r2SCAN+rVV10 with HSE06 band edges run on α-Nd2S3 (101)/cubic Ge (110) heterostructure, lattice match 2 (remark: 4f levels left out) finished: valence offset (film less substrate) = -1.42 eV, conduction offset (film less substrate) = -0.664 eV